DFT (PBEsol) predicts that cubic Ag3Cu (#221) (same cell size and shape as PdAg3) has an electronic density of states near the Fermi level (within about 0.2 eV) of 0.273 states/eV per atom, a ħω_p (directional average) of 8.337 eV and a (ρλ)_avg over directions of 8.845 10⁻¹⁶ Ω m².
r2SCAN meta-GGA gives orthorhombic Ga3BP3Sb (#38) a volume of 19.7 Å^3/atom.